First-principles data

When one sodium atom on an unsupported 1H-WS2 monolayer with two neighbouring sulfur vacancies on the upper side (adsorbed from above) is calculated with r2SCAN+rVV10, the shortest Na-S distance is 3.06 Å.